formula & symmetry & functional & heat of formation [eV per atom] \\
\hline
Zr4AlN3 & P6_3/mmc & DFT (PBEsol) & -1.58 \\
GaAsS3 & Cmc2_1 & rev-vdW-DF2 & -0.39 \\
BaCuO2 (barium cuprate) & P3_121 & r2SCAN+U & -1.83 \\
Ta2Ti2Sr3KO12 & P4/mmm & DFT (r2SCAN) & -3.28 \\
double perovskite TiCoPr2O6 & - & r2SCAN+U & -3.18 \\
Al9Mg5YC10 & P1 & r2SCANh & -0.21 \\
Hf3MgCaC2O3 & R3m & DFT (r2SCAN) & -2.19 \\
PtNi2Fe & Cmcm & DFT (r2SCAN) & -0.22 \\
chalcopyrite SnBeP2 & - & DFT (r2SCAN) & -0.30 \\
MnRhBi3 & Cmmm & r2SCAN+rVV10 & -0.16 \\
Y2La2O5 & R-3m & DFT (r2SCAN) & -3.46 \\
In5Cu2O4Cl4 & Pmmn & DFT (r2SCAN) & -1.28 \\